Computed values

When CrO₅Y₂ (Pnma) is calculated with r²SCAN+U, the n(Y 4d) per atom summed over filled states is 1.1, the centre of gravity of the occupied Y 4d states with respect to the top of the valence band is -3.98 eV, the n(Cr 3d) per atom summed over filled states is 4.0, the centre of gravity of the occupied Cr 3d states with respect to the top of the valence band is -3.72 eV, the n(O 2p) per atom summed over filled states is 4.9 and the centre of gravity of the occupied O 2p states with respect to the top of the valence band is -3.56 eV.